First-principles data

We ran r2SCAN+rVV10 on the point defect As_Se (site 1 of 2) in SrCa5Se6 [C2/m, No. 12] (sublattice concentration 1/18) (remark: doubtful: differences from other cells or methods may come from unequal k-meshes, smearings or other settings) and found that its largest spin moment on one atom is 0.546 μB.
When the (100) Cu2InFeSe4 surface [I-42m, No. 121] (8.5 Å thick film) is calculated with HSE06, the largest spin moment on one atom is 3.791 μB.
We ran HLE17 on RuGaF6 [R-3, No. 148] and found that its largest spin moment on one atom is 0.917 μB.
When VNb4O12 [P1] is calculated with r2SCAN+D3(BJ)-ATM, the largest spin moment on one atom is 0.795 μB.
When MgMnHfSe4 [Imma] is calculated with PBEsol, the largest spin moment on one atom is 4.212 μB.
We ran vdW-DF2 on CrSCl [Pmmn] and found that its largest spin moment on one atom is 2.884 μB.
We ran HSE06 on the (100) Ba2SrFeO6 surface [I4/m, No. 87] (11.8 Å thick film) and found that its largest spin moment on one atom is 2.743 μB.
We ran rSCAN on Mo3VSe4Te4 [P3m1, No. 156] and found that its largest spin moment on one atom is 1.079 μB.